{"compound": "Pb3S2Cl2", "space_group": "C2/m", "method": "DFT-LDA", "mh* (harmonic average over directions) [mₑ]": 0.297, "highest phonon frequency at q = 0 for the cell used in the calculation [1/cm]": 246.2}
{"compound": "Cd3Zn2S4Te", "space_group": "R3m", "method": "DFT (PBEsol)", "remark": "doubtful: the gap is so narrow that the bands may be inverted", "mh* (harmonic average over directions) [mₑ]": 0.227}